RPBE predicts that a single Mo adatom on Co(0001) with Ag in a quarter of its top layer (remark: functionals disagree on its spin; the added element's arrangement is assumed) has a nearest-neighbour distance to Co at the preferred adsorption site of 2.27 Å, a perpendicular height over the clean surface's highest atom, in the most favorable site of 0.92 Å, a Bader charge at the most stable site of 0.36 e and an absolute Hirshfeld spin moment of the adatom at its most stable site of 0.94 Bohr magnetons.
DFT-PBEsol predicts that Ru/Co(2 ML)/Cu(111) (single adatom, pseudomorphic film) (remark: the added element's arrangement is assumed) has a shortest interatomic distance to Co at the top of the lowest hopping barrier of 2.26 Å, a Δz from the clean surface's topmost atom, at the saddle point of the hop with the lowest activation energy of 1.71 Å, a q_Bader(TS), lowest-barrier hop of -0.12 e and an abs(μ_spin) on the adatom (Hirshfeld, easiest-hop saddle) of 1.87 Bohr magnetons.
DFT-PBEsol gives a single Co adatom on the Co/Mo(110) surface alloy with 25% Co in the top layer (remark: the added element's arrangement is assumed) a nearest-neighbour distance to Co at the preferred adsorption site of 2.21 Å, a perpendicular height over the clean surface's highest atom, in the most favorable site of 1.37 Å, a Bader charge at the most stable site of -0.28 e and an absolute Hirshfeld spin moment of the adatom at its most stable site of 1.42 Bohr magnetons.